Q: What does HSE give for the v_O defect in monoclinic ZrO2 (P21/c, no. 14) (charge -1, spin 1/2, on the O site with 4 Zr at a mean 2.21 Å, about C1 symmetry, nucleus: Zr with 6 O at 2.10 to 2.29 Å, with the most spin) (remark: not checked against measurements)?
A: The CQ(⁹¹Zr) is -29.1 MHz and the asymmetry parameter of the electric-field-gradient (EFG) tensor is 0.22.

Task: estimate the harmonic transition-state theory on r2SCAN+rVV10//rev-vdW-DF2 result for scission of CH3C(O)CHCCH2* into CH3CCHCCH2* and O* on the (011) face of PtSi terminated by Si (axes b < a < c) (remark: the same calculation in rev-vdW-DF2 missed its lab check on barriers; the surface itself rearranges).
Answer: log10(k_rev/s⁻¹) at 300 °C, per site at unit coverages -1.8

Q: What does TASK give for a stack of Al2O3 on As-terminated In0.5Ga0.5As(001) (interface 1, the upper As-terminated (001) face of In0.5Ga0.5As against Al2O3) (remark: one small model of the interface; the alloy is an ordered stand-in; the same calculation in HSE06 missed its lab check)?
A: The valence band discontinuity, Ev(In0.5Ga0.5As) − Ev(amorphous Al2O3) is 3.77 eV and the E_CBM(a-Al2O3) − E_CBM(In0.5Ga0.5As) is 1.52 eV.

Q: What does B2GP-PLYP-D3(BJ)//ωB97X-D3(BJ) give for the gas-phase ion-pair formation e⁻ + TaOBr → TaO⁺ + Br⁻ + e⁻ (remark: not checked against measurements; a ground state's spin is unsure)?
A: The thermodynamic threshold (T = 0 K) is 8.37 eV.

Q: What does r2SCAN+rVV10//rev-vdW-DF2 give for the reaction Mo(PF3)6* → Mo(PF3)5* + PF3* on Si-terminated tetragonal MoSi2(112) (remark: the same calculation in rev-vdW-DF2 missed its lab check)?
A: The forward activation barrier from the adsorbed reactant is 1.48 eV and the TS energy vs. gas-phase reactant is 0.84 eV.

Q: What does PBE0-D3(BJ) give for gaseous ScCp2(OEt)?
A: The min. d(Sc-C) (central atom–ligand) is 2.471 Å, the d_max(Sc-C), center to ligand is 2.502 Å, the Sc-O internuclear separation (center-ligand) is 1.888 Å, the intrinsic atomic orbital charge on the central Sc is 1.34 e and the Bader partial charge on the Sc centre is 1.90 e.

Q: What does transition-state theory on HSE06-D3(BJ)//r2SCAN+rVV10 give for the reaction Hf(NMe2)4 → HfC8H24N4(H)* (in which the surface's O-H bond parts, with what it took from the surface in brackets; Hf(NMe2)4 = tetrakis(dimethylamido)hafnium) at a full inhibitor layer of hexanethiol (bound by HexSH + OH* → C6H13S* + H2O; 4.2 per nm²) on amorphous HfO2 with 6.7 OH per 100 Å² of surface (surface cell area 1.19 nm², p = 10 Pa) (remark: not checked against measurements; one patch of a glass that a learned potential made; with estimated vibrations)?
A: The Ea(from adsorbed state, 250 °C) in the Arrhenius rate law is 1.81 eV, the log10 of the rate constant from the adsorbed state in s⁻¹ at 250 °C is -10.2 and the log10 of the site-normalized forward reaction rate in s⁻¹ at 250 °C, treating the reaction as irreversible is -19.3.

Q: What does HSE06 on r2SCAN+rVV10 geometries give for the (11-20)-oriented 180° domain wall in Al0.583Sc0.208Y0.208N with the wurtzite structure (a-plane (armchair) inversion domain boundary, one random occupation of 240 lattice sites) (remark: not checked against measurements)?
A: The EDW is 171 mJ/m² and the mean Eb for domain wall motion by one step, wall kept flat is 132 mJ/m².

Task: estimate the r2SCAN+rVV10 result for a single Co adatom on a single pseudomorphic layer of Cu on Ru(0001) (remark: this method missed its lab check on metal adatoms; the added element's arrangement is assumed).
Answer: atomic adsorption energy with respect to the isolated atom (negative means binding) -3.255 eV

Task: estimate the ωB97M-V/SMD//B3LYP-D4 result for the second intermediate in the aqueous cleavage of the Si-N bond of SiH(NH2)2-NHSiH3 (a cluster model of hydrogen-rich nitride or polysilazane) by acid hydrolysis with H3O⁺ (3 further explicit waters, etchant at 1 mol/L, associative path; at this point: adduct).
Answer: Si-N WBO (bond to leaving group) 0.70, IAO charge on the central Si atom 1.51 e, charge of the departing N atom in the intrinsic atomic orbital basis -1.14 e and WBI of the newly formed Si–O bond 0.56

Task: estimate the RPBE//r2SCAN+rVV10 result for the reaction O(surface) + Br2(g) → 2 Br(surface) + 1/2 O2(g) on initially bare anatase TiO2(101), after replacing 0.9 O per nm² by 2 Br each (1.16 nm² cell) (remark: not checked against measurements).
Answer: integral reaction energy at this coverage, averaged from zero coverage 1.07 eV

Q: What does LC-ωPBE-D3(BJ)/SMD//B3LYP-D4 give for Ge-H bond cleavage in Ge(SiH3)3-H (SiGe cluster model) by aqueous HF (explicit solvation by 3 extra waters, 1 molar etchant, direct channel, not via an adduct) (remark: this method missed its lab check)?
A: The Gibbs free energy of the reactant complex relative to the separated reactants at 25 °C is 31.7 kJ mol⁻¹, the ΔG(separated reactants → TS) at 25 °C for Ge–H rupture accompanied by Ge–F formation and H transfer is 151.3 kJ mol⁻¹ and the G(product complex) − G(separated reactants) at 25 °C is 33.5 kJ mol⁻¹.

Task: estimate the r2SCAN+rVV10 result for free-standing rs-MgO(110) (bulk space group Fm-3m, thickness of 9 cation layers) (clean surface) (remark: not checked against measurements; the k-mesh can miss a band edge).
Answer: ionisation energy (mean of both faces) 4.86 eV, depth of the conduction band minimum below the vacuum level, averaged over both faces 2.21 eV and calculated VBM–CBM gap (counting any surface states) 2.6 eV

Q: What does DLPNO-CCSD(T)/CBS//B3LYP-D4 plus ωB97M-V/SMD solvation give for the aqueous cleavage of the Si-Si bond of Si(SiH3)F2-SiH3 (a cluster model of silicon) by water (3 further explicit waters, in pure water, associative path) (remark: this method missed its lab check; in ωB97M-V/SMD it lies below a neighboring minimum, so is no barrier from that side)?
A: The Gibbs free energy change at 25 °C from the separated reactants to the third transition state (3 H transfers) is 81.1 kJ mol⁻¹.

Task: estimate the r2SCAN with HSE06 band edges result for the Be_Si defect in 4H-SiC (substitution at the 2b Wyckoff site, 4-fold coordinated by carbon, mean distance 1.89 Å, chemical potentials set to those of the pure elements) (remark: a lower state may be missing; not checked against measurements).
Answer: ΔHf (EF = E_VBM + Eg/2) 2.76 eV and defect charge state q (EF at midgap) -2 e

Task: estimate the r2SCAN+rVV10 result for the (11-20)-oriented 180° domain wall in Al0.500Mg0.250Ti0.250N with the wurtzite structure (a-plane (armchair) inversion domain boundary, one random occupation of 240 lattice sites).
Answer: mean Al bond length in the bulk-like region of a domain 1.905 Å, mean Mg bond length in the bulk-like region of a domain 2.054 Å, mean Ti bond length in the bulk-like region of a domain 1.931 Å, Al mean bond length (domain wall) 1.900 Å, Mg mean bond length (domain wall) 2.056 Å and Ti mean bond length (domain wall) 1.927 Å

Task: estimate the PBEsol on rescaled r2SCAN geometries result for a free-standing [110] NW (diameter 0.96 nm) of Rh (Fm-3m, no. 225) (14 atoms per unit cell, T = 300 K, transport along the wire axis) (remark: not checked against measurements; functionals differ widely on its moments).
Answer: ballistic conductance 16.3 G₀, specific ballistic conductance Gb/A 1.79 ×10¹⁵ S/m², ballistic G/A as a fraction of the bulk value 0.770, CRTA conductivity divided by the bulk value at identical τ 0.508 and percentage of ballistic conductance carried by majority-spin electrons 44 %

Q: What does harmonic transition-state theory on r2SCAN+rVV10//rev-vdW-DF2 give for the reaction SiH3SiH2SiH2* → SiH2SiH2* + SiH3* on Si/Ti-terminated C54-TiSi2(131) (axes a < b < c) (remark: the same calculation in rev-vdW-DF2 missed its lab check on barriers; a bond is so stretched that an adsorbate may be little more than its pieces; the path may not begin at the reactant's pose)?
A: The log10 kf(200 °C) in s⁻¹ is 6.6, the log10 kf(300 °C) in s⁻¹ is 7.7 and the log10 kf(400 °C) in s⁻¹ is 8.5.

Q: What does r2SCAN+rVV10 give for polar o-ZrO2 with 18.8% of the cations replaced by Tm and 4.69% of the O sites left vacant as compensation (stress-free, one Zr26Tm6O61 SQS, monodomain, 1 = long axis, 3 = polarization direction with fluorite as the nonpolar reference) (remark: not checked against measurements; the polar phase is strongly distorted; functionals disagree widely)?
A: The piezoelectric tensor component d33 is 0.1 pm/V and the d33,f of a substrate-clamped film along the c axis is -0.20 pm/V.

Q: What does B2GP-PLYP-D3(BJ)//ωB97X-D3(BJ) give for electron-impact ion-pair formation from gas-phase CH2I giving CH2⁺ and I⁻ (remark: not checked against measurements)?
A: The thermodynamic threshold (T = 0 K) is 10.07 eV.

Q: What does HSE give for the As_Si defect in alpha-quartz SiO2 (charge 0, spin 1/2, about C2 symmetry, nucleus: O with 1 Si at 1.62 Å and 1 As at 1.82 Å, 1.82 Å from the atom with the most spin, mean of 2 alike) (remark: this charge is never the stable one)?
A: The isotropic ¹⁷O hyperfine constant A_iso is -128 MHz, the anisotropic ¹⁷O hyperfine coupling constant b (A∥ = a + 2b) is -39.9 MHz, the quadrupolar coupling constant χ of oxygen-17 is -6.04 MHz, the asymmetry parameter of the electric-field-gradient (EFG) tensor is 0.66, the site spin magnetisation (Voronoi-cell integration) is 0.230 electrons and the s-orbital spin population in the atom's PAW sphere is 0.015 electrons.

Task: estimate the r²SCAN result for an O atom (bonded to 1 In, 2 Ga and 1 Zn; to 1 In and 2 Ga without the defect; 3.40 Å from the defect) at an O vacancy holding one H (charge +1; as H on metal; the missing O was bonded to 1 Ga and 2 Zn; nearest metals Zn at 2.1 Å, Ga at 2.2 Å, Zn at 2.5 Å, Zn at 3.3 Å and Ga at 3.8 Å) in reduced-density amorphous InGaZnO4 (ρ = 5.53 g cm⁻³) (remark: such values missed their lab check; a learned potential made the glass; includes a lasting rearrangement of the glass).
Answer: ¹⁷O quadrupole coupling C_Q (eQV_zz/h) -2.52 MHz and EFG tensor asymmetry 0.75

Task: estimate the HISS result for substitutional N at the O site in amorphous In2O3 (O site whose first shell was In at 2.12, 2.13, 2.26 and 2.36 Å, electron chemical potential at the CBM, atomic chemical potentials set by ½N2 and ½O2) (remark: a learned potential made the glass; not checked against measurements, and a related check on crystals missed; a single hole may be bound too weakly; one site in one model).
Answer: energy required to form the defect in charge state 0 5.02 eV

Q: What does HSE give for the Σ43 (335)[1-10] symmetric tilt grain boundary in diamond-cubic C (remark: from thin grains and few k-points, so it can be tenths of an eV off)?
A: The calculated Eg is 5.16 eV, the highest occupied level relative to the bulk valence band maximum is -0.28 eV and the lowest empty level referenced to the bulk CBM is -0.48 eV.